Simulation summary

CTi (Fm-3m, No. 225), (111)-oriented surface, Ti atom 0.54 Å below the topmost atom on the C-terminated face of a relaxed 17.5 Å thick (1×1) slab, opposite face Ti-terminated, cleaved between planes 1.25 Å apart | r2SCAN (remark: r2SCAN probably overstates the clean faces' magnetism) | z − z_bulk (z along the outward surface normal): -0.09 Å | displacement parallel to the surface from the ideal bulk site: 0.00 Å | partial charge from Bader analysis: 1.67 e | closest Ti-C contact: 1.847 Å | local magnetic moment: 0.00 Bohr magnetons
AlI3_ads → AlI2_ads + I_ads on aluminum-terminated Al3Ta(110) | harmonic transition-state theory on optB88-vdW//rev-vdW-DF2 (remark: the same calculation in rev-vdW-DF2 missed its lab check on barriers) | log10 kf(200 °C) in s⁻¹: 9.3 | log10 kf(300 °C) in s⁻¹: 9.8 | log10 kf(400 °C) in s⁻¹: 10.2 | 300 °C reverse rate constant per site at unit coverages, log10(k/s⁻¹): 11.7 | common logarithm of the reaction probability per molecule striking the surface from the gas at 300 °C: 0.0
HfZrO4 (Cmmm), Si on O's site, on the 4g site with 1 Hf + 2 Zr neighbours at a mean 2.10 Å | DD-RSH-CAM | (+4/0) thermodynamic transition level above the valence band edge: 5.04 eV | (+4/0) thermodynamic transition level below the conduction band edge: 1.41 eV | (0/-2) thermodynamic transition level above the valence band edge: 5.15 eV | (0/-2) thermodynamic transition level below the conduction band edge: 1.30 eV
a-SiO2 with a surface OH coverage of 4.1 per nm², H2O adsorbed on a full inhibitor layer of HCOOH (bound by HCOOH + OH* → CHO2* + H2O; 4.1 per nm²), simulation cell cross-section 1.45 nm² | r²SCAN+rVV10 (remark: one patch of a glass that a learned potential made; the reference surface relaxed to a lower form; the slab has a lower form) | nearest-neighbor distance from the molecule's H to surface O: 1.99 Å | sum of the Bader net atomic charges over the adsorbed molecule: 0.01 e
layered hexagonal phase of ZnO containing sodium at 4.17% and scandium at 4.17% of the cation sites, constrained to stay flat, stress-free, Zn44Na2Sc2O48 SQS supercell, one configuration | r2SCAN (remark: not checked against measurements) | a lattice parameter: 3.442 Å | lattice parameter c: 4.469 Å
Al2La (Fd-3m, No. 227), antisite lanthanum on the aluminum sublattice (La_Al) | r2SCAN | ΔV_rel, 192-site supercell: 24.7 Å3 | minimum interatomic distance between the defect atom and Al: 3.05 Å | Bader charge on the La point-defect atom: 0.37 e
InGaZnO4 (amorphous), In atom (bonded to 6 O; 2.83 Å from the defect) at interstitial H (charge +1; as a hydroxyl; nearest metals Ga at 2.3 Å, Zn at 2.6 Å, In at 2.8 Å, In at 2.9 Å and In at 3.0 Å) | LAK on r²SCAN geometries (remark: such values missed their lab check, which had only other elements; a learned potential made the glass; includes a lasting rearrangement of the glass) | indium-115 quadrupolar coupling C_Q: 174 MHz
an adlayer of SiH on Si-terminated Mo5Si3(110), 1.01 nm² cell | rev-vdW-DF2 (remark: not checked against measurements) | mean reaction energy per adsorbate for forming the adlayer from SiH4(g) and H2(g), at 12.9 nm⁻²: -0.18 eV